Computed values

DFT-r2SCAN gives WNb2Si4Ge2 [C2] a transverse speed of sound in a polycrystal of 4.316 km/s and an elastic Debye temperature of 578.8 K.
PET-MAD-S 1.6 (machine-learned potential) gives La8Pt2Se2Te3S [C2/m] a transverse speed of sound in a polycrystal of 1.954 km/s and an elastic Debye temperature of 208.6 K.
PET-OMat-S (machine-learned potential) predicts that Co3AgPd2Sb6 [R-3] has a transverse speed of sound in a polycrystal of 2.067 km/s and an elastic Debye temperature of 257.0 K.
DFT-PBEsol predicts that Ti3ZrMg4O12 [P-1] has a transverse speed of sound in a polycrystal of 4.905 km/s and an elastic Debye temperature of 749.4 K.
PET-MAD-S 1.6 (machine-learned potential) gives Al2GaB2P5 [Imm2] a transverse speed of sound in a polycrystal of 4.988 km/s and an elastic Debye temperature of 643.9 K.
SevenNet-0 (machine-learned potential) gives CoNi3Au2Cu2N2 [Fmmm] a transverse speed of sound in a polycrystal of 1.825 km/s and an elastic Debye temperature of 270.7 K.
MACE-MPA-0 (machine-learned potential) gives Ni3CoFe [Cm] a transverse speed of sound in a polycrystal of 3.332 km/s and an elastic Debye temperature of 495.3 K.
DFT-PBEsol predicts that WMo2Co2 [I4mm] has a transverse speed of sound in a polycrystal of 2.930 km/s and an elastic Debye temperature of 411.0 K.